Relaxed structures from a DFT study of the aqueous cleavage of the Si-O bond of Si(OSiH3)2(O⁻)-OSiH3 (a cluster model of SiO2 in an alkali) by acid hydrolysis with H3O⁺; 3 further explicit waters

They can include metastable forms and fragments. Learned potentials proposed many of the starting structures.

The reactants' complex (18 H, 8 O and 4 Si atoms, singlet), relaxed in B3LYP-D4 in a continuum of water:
30
pbc="F F F"
O -1.049 1.291 0.272
Si -0.708 -0.224 0.749
O -0.764 -0.362 2.361
Si -1.235 -1.199 3.702
O -1.794 -1.212 0.074
Si -2.202 -2.277 -1.117
O 0.792 -0.641 0.244
Si 2.309 -0.942 0.843
O 0.928 3.011 0.389
O 2.535 2.052 -1.575
O 0.928 0.085 -2.63
O -1.497 1.428 -2.495
H -2.254 -2.208 3.329
H -0.053 -1.87 4.289
H -1.803 -0.239 4.675
H -3.129 -3.276 -0.539
H -2.871 -1.545 -2.218
H -0.983 -2.947 -1.628
H 2.814 0.256 1.552
H 2.255 -2.091 1.776
H 3.176 -1.258 -0.313
H 1.557 2.694 -0.313
H 1.418 2.938 1.223
H -0.315 1.977 0.355
H 1.985 1.376 -2.046
H 2.77 2.707 -2.249
H 0.048 0.528 -2.688
H 0.897 -0.383 -1.777
H -1.48 1.432 -1.512
H -2.274 0.899 -2.73

The products' complex (18 H, 8 O and 4 Si atoms, singlet), relaxed in B3LYP-D4 in a continuum of water:
30
pbc="F F F"
O -1.15 1.277 -1.036
Si 0.192 1.333 -0.123
O 1.427 0.549 -0.843
Si 2.18 0.203 -2.269
O 0.537 2.903 0.075
Si 1.618 4.048 0.56
O 0.176 -2.01 1.29
Si 1.201 -2.813 0.262
O -2.667 0.362 2.238
O -0.012 0.67 1.361
O -2.065 -1.168 -1.607
O -2.467 -2.027 0.977
H 1.199 -0.334 -3.243
H 3.227 -0.807 -1.998
H 2.798 1.434 -2.817
H 2.966 3.719 0.037
H 1.66 4.101 2.04
H 1.172 5.352 0.022
H 0.831 -2.57 -1.156
H 2.558 -2.293 0.533
H 1.156 -4.274 0.519
H 0.132 -0.312 1.416
H -1.508 0.375 -1.272
H -1.754 0.614 1.976
H -2.258 -1.57 -0.728
H -3.243 1 1.789
H -1.339 -1.698 -1.973
H -2.686 -1.196 1.475
H -3.069 -2.716 1.297
H -0.808 -2.152 1.199

An intermediate (18 H, 8 O and 4 Si atoms, singlet), relaxed in B3LYP-D4 in a continuum of water:
30
pbc="F F F"
O -1.371 -0.377 -0.607
Si -0.226 0.194 0.474
O 0.506 -0.87 1.507
Si 1.967 -1.526 1.869
O -1.389 0.731 1.62
Si -1.597 0.42 3.213
O 0.449 1.686 0.222
Si 0.102 3.178 0.833
O 0.926 0.889 -3.201
O -1.077 -1.01 -3.237
O 0.738 -2.74 -2.062
O 1.093 -0.387 -0.858
H 3.035 -0.498 1.808
H 1.882 -2.065 3.247
H 2.298 -2.631 0.937
H -2.694 1.294 3.703
H -0.376 0.715 4.007
H -1.984 -0.995 3.457
H -1.264 3.614 0.457
H 1.086 4.115 0.24
H 0.24 3.208 2.309
H 0.581 1.794 -3.153
H 0.151 0.328 -3.436
H -2.275 -0.268 -0.277
H -1.91 -1.103 -3.723
H -1.32 -0.765 -2.31
H 0.312 -3.431 -1.532
H 0.023 -2.366 -2.624
H 0.986 -1.319 -1.207
H 1.109 0.188 -1.676

An intermediate (18 H, 8 O and 4 Si atoms, singlet), relaxed in B3LYP-D4 in a continuum of water:
30
pbc="F F F"
O -0.184 -0.867 1.363
Si 0.453 -0.259 -0.085
O 2.061 0.197 -0.171
Si 3.421 -0.56 -0.7
O 0.786 -1.881 -0.639
Si 0.706 -3.368 0.02
O 0.056 1.417 0.486
Si 1.092 2.693 0.61
O -2.983 -0.73 1.503
O -0.537 0.028 -1.427
O -2.681 1.621 -1.754
O -2.43 1.71 0.792
H 3.727 -1.773 0.096
H 3.324 -0.928 -2.134
H 4.534 0.407 -0.533
H -0.694 -3.778 0.317
H 1.267 -4.336 -0.959
H 1.494 -3.484 1.277
H 1.724 3.047 -0.685
H 2.146 2.479 1.631
H 0.263 3.849 1.045
H -3.495 -1.209 0.832
H -0.273 -0.186 2.046
H -2.057 -1.048 1.403
H -0.592 -0.754 -1.996
H -1.851 1.072 -1.761
H -2.459 2.445 -2.214
H -2.682 1.777 -0.2
H -2.751 0.791 1.097
H -1.387 1.632 0.742

An intermediate (18 H, 8 O and 4 Si atoms, singlet), relaxed in B3LYP-D4 in a continuum of water:
30
pbc="F F F"
O -0.237 1.672 0.097
Si -0.297 0.061 0.526
O -0.256 0.349 2.197
Si -0.311 1.636 3.204
O -1.748 -0.728 0.472
Si -2.859 -1.203 1.595
O -0.338 -0.301 -1.461
Si -1.451 -1.306 -2.218
O 1.09 -0.865 0.48
O 1.787 0.472 -2.648
O 2.849 -1.755 -1.436
O 2.355 2.465 -0.797
H 0.887 2.5 3.045
H -0.346 1.124 4.597
H -1.523 2.463 2.972
H -3.388 -0.037 2.343
H -3.962 -1.854 0.851
H -2.265 -2.172 2.547
H -0.989 -1.392 -3.625
H -1.441 -2.656 -1.617
H -2.802 -0.713 -2.18
H 2.533 -2.582 -1.83
H 1.512 -0.938 1.35
H -0.507 1.872 -0.812
H 2.33 -0.307 -2.376
H 0.489 0.023 -1.988
H 1.533 2.28 -0.296
H 2.188 -1.532 -0.739
H 3.075 2.221 -0.195
H 2.09 1.206 -2.059
